Calculated properties

Crystal, Space group, System, Functional, Remark, Result
CuNb8Si2S16F6, P3m1, -, vdW-DF3-opt2, -, magnetic moment 0.00 μB per atom
RbCuU2V2O12, P2_1/c, -, r²SCAN, -, volume 18.7 Å³ per atom
Ru7IrB16, Pmm2, -, r²SCAN, -, magnetic moment 0.00 μB per atom
LaPaO4, I4_1/amd, -, r²SCAN, -, magnetic moment 0.00 μB per atom
Mg2HfZr4TiN8, I4/mmm, -, r²SCAN, -, volume 11.3 Å³ per atom
LiYGeSe4, Pnma, (011) surface, r²SCAN+rVV10, may be polar, surface energy 0.54 J/m²
Li2MgBr4, I4/mmm, -, r²SCAN, -, electronic permittivity by r2SCAN 3.29
YbAgSn, P-6m2, (10-13) surface, r²SCAN, -, surface energy 0.90 J/m²
Ba2Cu2HfS5, C2/m, -, r²SCAN, -, density 5.53 g/cm³; energy above competing phases -26 meV/atom; cohesive energy 4.96 eV/atom
Ru2NbIn, Fm-3m, -, r²SCAN, -, bulk modulus 230 GPa
HfGaSb, P4/nmm, -, r²SCAN+rVV10, -, shear modulus 45 GPa; Young's modulus 118 GPa
KGaO2, I-42d, -, rev-vdW-DF2, -, formation energy -1.96 eV per atom